a-InGaZnO (In:Ga:Zn = 2:1:3), Zn atom (with a share of the trapped electrons; neighbours O at 1.92, 1.97 and 1.97 Å; nearest metal In at 2.80 Å; 4.25 Å from the defect) at interstitial H (charge -1; as a hydroxyl; nearest metals Zn at 2.5 Å, In at 2.7 Å, Zn at 2.7 Å, Zn at 2.8 Å and In at 3.1 Å) | HSE06 ΔSCF on r2SCAN geometries (remark: not checked against measurements; a learned potential made the glass; metals trap two of the electrons, and in HSE06 such forms are almost never as stable as charge +1; includes a lasting rearrangement of the glass; without the cell's charged background, about 0.2 eV higher per unit of positive charge) | core-level Zn 2p binding-energy shift (relative to its element's mean in the defect-free film): 0.31 eV
a-InGaZnO (In:Ga:Zn = 2:1:2), Zn atom (neighbours O at 1.90, 1.92 and 1.94 Å; nearest metal Zn at 2.77 Å; 2.52 Å from the defect) at an O vacancy (charge +2; the missing O was bonded to 2 In and 1 Zn; nearest metals In at 2.2 Å, In at 2.3 Å, Zn at 2.5 Å, Zn at 2.9 Å and Ga at 3.5 Å) | LAK ΔSCF on r2SCAN geometries (remark: not checked against measurements; a learned potential made the glass; without the cell's charged background, about 0.2 eV higher per unit of positive charge) | core-level Zn 2p binding-energy shift (relative to its element's mean in the defect-free film): 1.19 eV
a-InGaZnO (In:Ga:Zn = 1:1:2), Zn atom (neighbours O at 1.88, 1.89 and 1.95 Å; nearest metal In at 2.95 Å; 2.12 Å from the defect) at an O vacancy (charge +2; the missing O was bonded to 1 Ga and 3 Zn; nearest metals Zn at 2.1 Å, Zn at 2.3 Å, Ga at 2.9 Å, Zn at 2.9 Å and Zn at 3.4 Å) | LAK ΔSCF on r2SCAN geometries (remark: not checked against measurements; a learned potential made the glass; without the cell's charged background, about 0.2 eV higher per unit of positive charge) | core-level Zn 2p binding-energy shift (relative to its element's mean in the defect-free film): 0.62 eV
amorphous InZnO_x (In/Zn = 2/1), Zn atom (neighbours O at 1.99, 2.00 and 2.02 Å; H at 1.67 Å; nearest metal Zn at 3.02 Å; 1.67 Å from the defect) at interstitial H (charge -1; as H on metal; nearest metals Zn at 1.7 Å, In at 2.0 Å, Zn at 2.5 Å, In at 3.1 Å and In at 3.3 Å) | r2SCAN ΔSCF (remark: not checked against measurements; a learned potential made the glass; usually not the lowest form at this charge; includes a lasting rearrangement of the glass; without the cell's charged background, about 0.2 eV higher per unit of positive charge) | core-level Zn 2p binding-energy shift (relative to its element's mean in the defect-free film): 0.02 eV
diamond cubic Si (Fd-3m), Pt on Si's site next to Zn on Si's site, charge 0, atom: Zn with 3 Si at 2.35 Å and 1 Pt at 2.48 Å, part of the defect | PBEsol ΔSCF on r2SCAN geometries (remark: such values missed their lab check, which had only other elements; one k-point can split like atoms by about 0.3 eV) | core-level Zn 2p binding-energy shift (relative to Zn on Si's site at charge -2): 1.10 eV
a-InGaZnO (In:Ga:Zn = 1:3:6), Zn atom (with a share of the trapped electrons; neighbours O at 2.02, 2.02 and 2.08 Å; nearest metal Ga at 2.46 Å; 1.74 Å from the defect) at an O vacancy (charge 0; the missing O was bonded to 1 Ga and 3 Zn; nearest metals Ga at 1.4 Å, Zn at 1.7 Å, Zn at 1.8 Å, Zn at 2.5 Å and Zn at 3.5 Å) | HSE06 ΔSCF on r2SCAN geometries (remark: not checked against measurements; a learned potential made the glass) | core-level Zn 2p binding-energy shift (relative to its element's mean in the defect-free film): 0.06 eV
a-InGaZnO (In:Ga:Zn = 5:1:3), Zn atom (neighbours O at 1.94, 1.96 and 1.97 Å; H at 1.64 Å; nearest metal Zn at 2.89 Å; 1.64 Å from the defect) at an O vacancy holding one H (charge -1; as H on metal; the missing O was bonded to 2 In and 2 Zn; nearest metals In at 1.6 Å, In at 2.0 Å, Zn at 2.1 Å, Zn at 3.2 Å and Zn at 3.5 Å) | HSE06 ΔSCF on r2SCAN geometries (remark: not checked against measurements; a learned potential made the glass; metals trap two of the electrons, and in HSE06 such forms are almost never as stable as charge +1; without the cell's charged background, about 0.2 eV higher per unit of positive charge) | core-level Zn 2p binding-energy shift (relative to its element's mean in the defect-free film): 0.10 eV
a-InGaZnO (In:Ga:Zn = 1:1:4), Zn atom (neighbours O at 1.87, 1.88 and 1.96 Å; nearest metal Zn at 2.86 Å; 2.35 Å from the defect) at an O vacancy (charge +2; the missing O was bonded to 1 Ga and 2 Zn; nearest metals Zn at 2.1 Å, Zn at 2.3 Å, Ga at 2.9 Å, Zn at 3.1 Å and Zn at 3.2 Å) | r2SCAN ΔSCF (remark: not checked against measurements; a learned potential made the glass; without the cell's charged background, about 0.2 eV higher per unit of positive charge) | core-level Zn 2p binding-energy shift (relative to its element's mean in the defect-free film): 0.68 eV
amorphous InZnO_x (In/Zn = 1/2), Zn atom (neighbours O at 1.98, 2.01 and 2.02 Å; H at 1.63 Å; nearest metal Zn at 2.68 Å; 1.63 Å from the defect) at an O vacancy holding one H (charge +1; as H on metal; the missing O was bonded to 3 Zn; nearest metals Zn at 1.7 Å, Zn at 1.8 Å, Zn at 2.7 Å, Zn at 2.9 Å and Zn at 3.2 Å) | LAK ΔSCF on r2SCAN geometries (remark: not checked against measurements; a learned potential made the glass; without the cell's charged background, about 0.2 eV higher per unit of positive charge) | core-level Zn 2p binding-energy shift (relative to its element's mean in the defect-free film): 0.67 eV
amorphous Ga-Zn oxide (Ga:Zn = 2:1), Zn atom (with a share of the trapped electrons; neighbours O at 2.02 and 2.14 Å; H at 1.75 Å; nearest metal Ga at 2.42 Å; 1.16 Å from the defect) at an O vacancy with one H 2.3 Å away (charge -1; as H on metal; the missing O was bonded to 2 Ga and 1 Zn; the metals nearest to the vacant site are Zn at 1.2 Å, Ga at 1.7 Å, Ga at 2.5 Å, Ga at 3.0 Å and Ga at 3.1 Å) | LAK ΔSCF on r2SCAN geometries (remark: not checked against measurements; a learned potential made the glass; metals trap two of the electrons; without the cell's charged background, about 0.2 eV higher per unit of positive charge) | core-level Zn 2p binding-energy shift (relative to its element's mean in the defect-free film): 0.30 eV
amorphous In-Ga-Zn oxide (In:Ga:Zn = 3:2:1), Zn atom (neighbours O at 1.98, 1.98, 1.99, 2.05 and 2.29 Å; nearest metal Ga at 2.93 Å), defect-free, quenched sample 5 | LAK ΔSCF on r2SCAN geometries (remark: not checked against measurements; a learned potential made the glass) | core-level Zn 2p binding-energy shift (relative to its element's mean in the defect-free film): -0.23 eV
amorphous GaZnO_x (Ga/Zn = 1/1), Zn atom (neighbours O at 1.97, 1.98 and 2.06 Å; H at 1.62 Å; nearest metal Ga at 3.02 Å; 1.62 Å from the defect) at interstitial H (charge -1; as H on metal; nearest metals Zn at 1.6 Å, Zn at 1.7 Å, Ga at 3.2 Å, Ga at 3.2 Å and Ga at 3.5 Å) | HSE06 ΔSCF on r2SCAN geometries (remark: not checked against measurements; a learned potential made the glass; usually not the lowest form at this charge; includes a lasting rearrangement of the glass; without the cell's charged background, about 0.2 eV higher per unit of positive charge) | core-level Zn 2p binding-energy shift (relative to its element's mean in the defect-free film): 0.07 eV